First-principles data

Task: estimate the MACE-MPA-0 (machine-learned potential) result for tetragonal Sn3Ti2O10 [P-42_1m, no. 113].
Answer: energy relative to the Cmm2 order -6.379 meV/atom

Task: estimate the PW91 result for orthorhombic ordered In0.5Al0.5P0.75Sb0.25 [Cmm2, no. 35] (chemically ordered, P2) (remark: doubtful: it includes the strain energy of another functional's geometry).
Answer: energy relative to the Cmm2 order -0.035 meV/atom

Task: estimate the PBE+D3(BJ) result for orthorhombic ordered Cd0.25Zn0.75S0.5Te0.5 [Amm2, no. 38] (chemically ordered, Imm2).
Answer: energy relative to the Cmm2 order 3.523 meV/atom

Task: estimate the AM05 result for orthorhombic ZrGe2SiO8 [Immm, no. 71] (remark: doubtful: it includes the strain energy of another functional's geometry).
Answer: energy relative to the Cmm2 order 9.939 meV/atom